Compound; Space group; System; Method; Remark; Result
Cu2ZnSnTe2Se2; C2; -; HSE06; -; calculated band gap 0.7 eV
Pa3Te; Pm-3m; -; r²SCAN; -; "density 14.28 g/cm³; cohesive energy 5.76 eV/atom; states at Fermi level 1.08 per eV per atom"
BaCaCoN2; C2/m; -; Boltzmann equation in r2SCAN; -; "share of the lattice thermal conductivity that is tunnelling between modes in r2SCAN at 300 K 2.77 %; mean width of the phonons, as a share of their frequency, in r2SCAN at 300 K 2.3 %"
Cs2SiAs2; Ibam; -; r²SCAN; -; "lattice thermal conductivity along a at 300 K by the Boltzmann equation in r2SCAN 0.55 W/(m K); lattice thermal conductivity along b at 300 K by the Boltzmann equation in r2SCAN 0.40 W/(m K); lattice thermal conductivity along c at 300 K by the Boltzmann equation in r2SCAN 2.18 W/(m K); free path beyond which half of the heat is carried at 300 K by the Boltzmann equation in r2SCAN 10.2 nm; mean lattice thermal conductivity with one isotope of each element at 300 K by the Boltzmann equation in r2SCAN 1.05 W/(m K); share of the heat-carrying phonons' scattering that is by four-phonon collisions at 300 K by the Boltzmann equation in r2SCAN 9.1 %"
Hg2CdTe2S; I-4m2; -; r2SCAN+rVV10; -; "shear modulus 12 GPa; Young's modulus 33 GPa"
Cr3Ta8O24; Pmm2; -; Boltzmann equation in r2SCAN+U; -; "share of the lattice thermal conductivity that is tunnelling between modes at 300 K by the Boltzmann equation in r2SCAN+U 9.94 %; mean width of the phonons, as a share of their frequency, at 300 K by the Boltzmann equation in r2SCAN+U 2.10 %"
cubic Zn2Ti3O8; -; temperature: 300; Boltzmann equation in the hybrid HSE06; -; "mean lattice thermal conductivity at 300 K by the Boltzmann equation in HSE06 9.13 W/(m K); lattice thermal conductivity in its worst direction at 300 K by the Boltzmann equation in HSE06 9.13 W/(m K); ratio of the best direction's lattice thermal conductivity to the worst's at 300 K by the Boltzmann equation in HSE06 1.00; mean width of the phonons, as a share of their frequency, at 300 K by the Boltzmann equation in HSE06 2.62 %; share of the lattice thermal conductivity that is tunnelling between modes at 300 K by the Boltzmann equation in HSE06 6.93 %"
CuGaI4; I-4; -; r²SCAN; -; formation energy -0.5 eV per atom
CsIn5S8; C2/m; -; r2SCAN+rVV10; -; "Fröhlich coupling α of the electrons 1.21; binding of the electrons' large polaron 30.6 meV; mass of the electrons' large polaron 0.253 mₑ; Fröhlich coupling α of the holes 2.87; binding of the holes' large polaron 75.3 meV; mass of the holes' large polaron 2.104 mₑ"
SrMg2Pd; Cmcm; (130) surface; r2SCAN+rVV10; -; surface energy 0.8 J/m²
RbCaBrCl2; P4mm; -; r2SCAN+rVV10; -; net magnetic moment 0.0 μB per atom
Zr6GaC4; Cmcm; -; r2SCAN, Reuss's bound at 300 K; -; Reuss bulk modulus at 300 K by r2SCAN 170.0 GPa
In2PbSe; I-42d; -; r2SCAN+rVV10; -; bulk modulus 38 GPa
SnV2O6; P-31m; -; r2SCAN+DMFT at 600 K, paramagnetic, with an assumed rate for phonons; -; resistivity at 600 K by DMFT 366 μΩ cm
W3B2; I41/amd; -; r²SCAN; -; formation energy -0.3 eV per atom
Y2O2(CN2); P-3m1; -; rev-vdW-DF2; -; formation energy -2.3 eV per atom
CaY3Se4; I4/mmm; -; r2SCAN+rVV10; -; "least plasma energy over polarisations 3.22 eV; ratio of the second-greatest to the greatest of the three principal plasma energies 1; share of sunlight that a flat surface absorbs 36 %; transmittance of daylight through a film 10 nm thick 86 %; plasmonic quality −ε1/ε2 at 633 nm 2.21; reflectance at 633 nm 70 %"
L10 NiPt; -; -; r²SCAN; -; volume 13 Å³ per atom
RaMg2Sb2O8; R-3; -; r²SCAN; -; bulk modulus 51 GPa
TaVC; P3m1; -; r²SCAN; -; "density 10.92 g/cm³; energy above competing phases 58 meV/atom; cohesive energy 7.32 eV/atom; states at Fermi level 0.30 per eV per atom"
SrCrF4; I4/mcm; -; Boltzmann equation in the hybrid HSE06; without scattering by spins; "ratio of the best direction's lattice thermal conductivity to the worst's at 300 K by the Boltzmann equation in HSE06 1.13; lattice thermal conductivity in its worst direction at 300 K by the Boltzmann equation in HSE06 3.46 W/(m K); mean lattice thermal conductivity in HSE06 at 300 K 3.61 W/(m K)"
BaCr2O6; Cmcm; -; r2SCAN+U; the magnetic order is undecided; "largest atomic moment 0.85 μB; magnetisation 0.00 T; lead of parallel spins over the best other order 0.0 meV per magnetic atom"
Al2BiAs; I-42d; -; HSE06+D3; -; "calculated least direct gap 1.49 eV; calculated band gap with spin-orbit coupling 1.14 eV; density 5.42 g/cm³; energy above competing phases 64 meV/atom"
Hf3SnO8; P1; -; r²SCAN; -; "density 9.29 g/cm³; energy above competing phases 34 meV/atom; cohesive energy 7.04 eV/atom"